DFT results

[r²SCAN with a full core hole] a-InGaZnO4 (low density, 4.75 g/cc), O atom (neighbours Ga at 2.03 Å (which has 5 O), In at 2.09 Å (5 O), In at 2.16 Å (4 O), Zn at 2.21 Å (4 O)), defect-free, quenched sample 1, 1 eV broadening, energy scale calibrated to ZnO's measured peak (remark: not checked against measurements; a learned potential made the glass): maximum cross-section σ_max of the 1st of 4 O K-edge absorption peaks = 1.02 Mb, cross section at the 2nd of 4 maxima in the O K-edge NEXAFS = 0.96 Mb, photoabsorption cross-section σ at the 3rd of 4 O K-edge peaks = 0.70 Mb, O K-edge XAS peak cross-section (peak 4 of 4) = 0.38 Mb
[HSE06 on r²SCAN+rVV10 geometries] vacuum-separated HfO2 (001) slab containing 4 cation planes and constructed from the non-centrosymmetric orthorhombic structure (space group Pca2_1), polar axis c, with 2 H2O taken up on each face and 1 × (H⁺ taken off on the positive face and H⁺ added on the negative face) per 26 Å² cell (remark: not checked against measurements; rough, as the bare film leaves this phase): cumulative H2O adsorption energy per cell on the initially bare film (negative if energetically favoured) = -5.024 eV
[rev-vdW-DF2//r²SCAN+rVV10] 2×1-reconstructed Si(001), otherwise Cl-terminated, reaction Cl* + H* → HCl(g) (recombinative desorption) at the two atoms of one dimer (Si-Cl and Ge-H), 2.36 nm² cell (remark: r2SCAN+rVV10 missed its lab check on barriers): E_act = 1.88 eV, reverse activation energy from the adsorbed products = 0.19 eV, energetic span δE, max(E_j − E_i) with state j after state i, desorption included = 2.31 eV
[HSE06] Zn-Si co-doped wurtzite AlN with 16.7% Zn and 16.7% Si on the cation sites, stress-free, one quasi-random Al32Zn8Si8N48 cell, single domain (remark: not checked against measurements): piezoelectric stress constant e33 = 1.20 C/m2, piezoelectric stress constant e31 = -0.52 C/m2, piezoelectric stress constant e15 = -0.31 C/m2, effective piezoelectric stress coefficient e31,f of a clamped film = -0.86 C/m2
[optB88-vdW//rev-vdW-DF2] RhF5* on Al/Rh-terminated RhAl(110) (remark: the same calculation in rev-vdW-DF2 missed its lab check on binding energies): harmonic Gibbs free energy of adsorption at 10 Pa and 200 °C = -6.30 eV, harmonic Gibbs free energy of adsorption at 10 Pa and 300 °C = -6.05 eV, harmonic Gibbs free energy of adsorption at 10 Pa and 400 °C = -5.80 eV
[ωB97M-V/C-PCM//B3LYP-D4] the aqueous reaction H2O2 + Ta(O)(OH)2(OTa(O)(OH)2) → Ta(O)(OH)3 + Ta(O)(OH)2(OOH), undissociated molecules at 1 mol/L in pure water, no explicit solvent (remark: checked against only a few measurements): ΔG at 25 °C = 22.7 kJ/mol
[RPBE//rev-vdW-DF2] Mo(CO)6(a) → Mo(CO)5(a) + CO(a) on hydrogen-precovered molybdenum (110) at 11.4 H nm⁻², 1.75 nm² cell (remark: the top lies below the separated reactants or products): E_a from the adsorbed reactant = -0.04 eV, saddle-point energy with respect to the gaseous reactant = -1.05 eV, E_TS(covered) − E_TS(clean), both relative to the gas phase = 1.08 eV
[ωB97X-D3(BJ)] gaseous SiCl2(OH), name: dichloro(hydroxo)silicon: shortest central atom–ligand distance d(Si–Cl) = 2.040 Å, longest center-to-ligand Si–Cl distance = 2.057 Å, Si–O distance = 1.637 Å, Cl–Si–Cl angle = 110 deg, Cl-Si-O bond angle (min.) = 106 deg, largest Cl–Si–O bond angle = 110 deg
[r2SCAN] amorphous Ga-Zn oxide (Ga:Zn = 5:1), O atom (bonded to 3 Ga; 2.80 Å from the defect) at an O vacancy holding two H (charge +2; as one H on metal and a hydroxyl; the missing O was bonded to 2 Ga and 2 Zn; nearest metals Ga at 1.8 Å, Zn at 2.2 Å, Ga at 2.3 Å, Zn at 2.5 Å and Ga at 3.2 Å) (remark: such values missed their lab check; a learned potential made the glass): nuclear quadrupole coupling constant C_Q of ¹⁷O = 6.43 MHz, asymmetry η_Q of the quadrupole coupling tensor = 0.05
[HSE06 on r²SCAN geometries] an extra Co atom in hydrogenated amorphous silicon nitride (SiN:H) with 20% H, charge 0, mean over cells' lowest sites (remark: not checked against measurements; the glass is a bond-switching model; the glass settled further in some cells): solution energy (atomic Co reference) = -1.85 eV
[PBEsol on HSE06 geometries] diamond cubic Si (Fd-3m), vacancy of Si next to a vacancy of Si, charge -1, spin 1/2, about Cs symmetry, nucleus: Si with 4 Si at 2.36 to 2.37 Å, 3.9 Å from the atom with the most spin, mean of 2 alike (remark: the ground state is unsure; may not be the lowest state of this charge; another electronic state than HSE06's; may be spin-contaminated; not the lowest state that a search found; the isotropic part lacks core polarization): isotropic HFCC of ²⁹Si = -0.62 MHz, anisotropic part b of the silicon-29 hyperfine interaction (where A∥ = a + 2b) = -0.19 MHz
[scalar-relativistic r²SCAN] two-atom system of uncharged Fe and Br in free space, lowest electronic state found: energy of the highest occupied orbital at an internuclear distance of 1.2 Å = -5.41 eV, energy of the highest occupied orbital at an internuclear distance of 1.3 Å = -5.30 eV, energy of the highest occupied orbital at an internuclear distance of 1.4 Å = -4.86 eV, energy of the highest occupied orbital at an internuclear distance of 1.5 Å = -4.58 eV, energy of the highest occupied orbital at an internuclear distance of 1.6 Å = -4.42 eV, energy of the highest occupied orbital at an internuclear distance of 1.8 Å = -4.29 eV
[ωB97M-V//ωB97X-D3(BJ)] the gas-phase ion-pair formation e⁻ + InH3(AsH3) → InH2(AsH3)⁺ + H⁻ + e⁻ (remark: not checked against measurements): thermodynamic energy threshold E_thr at 0 K = 8.22 eV
[r²SCAN ΔSCF on r²SCAN+rVV10 geometries] α-cristobalite SiO2(101) with 4.9 single silanols per nm², C atom (in C8H22HfN3; bonded to 2 H, N and C; one of 4 alike) of the adsorbed product of the step O-Hf(NEt2)3* + NH3 → O-Hf(NH2)(NEt2)2* + HNEt2 (earlier: Hf(NEt2)4 binds at O-H and loses NEt2 as HNEt2), coverage 0.61 per nm² (remark: its lab check passed, but had no case like this; the product may have lower forms): E_B(C 1s) (adsorbate-free surface E_vac = 0, calibrated to one experimental line) = 290.75 eV
[r2SCAN] two-dimensional SnTe monolayer with the SnS-type lattice, at -2% strain along the zigzag axis with the other axis held, relaxed from a polar start (remark: not checked against measurements): σ_2D along the armchair direction (tensile > 0) = -0.35 N/m, stress along the zig-zag direction (2D, positive for tension) = -0.86 N/m
[ωB97M-V/SMD//B3LYP-D4] the second transition state in the aqueous cleavage of the Si-O bond of Si(OH)3-OSO2OH (a cluster model of SiO2 in sulfuric acid) by water (helped by H3PO4), 3 further explicit waters, etchant at 1 mol/L, associative path; at this point: Si-O breaks and H transfer: Wiberg index of the scissile Si–O bond to the leaving group = 0.40, q_IAO(central Si) = 1.89 e, IAO charge q(O) of the leaving atom = -0.94 e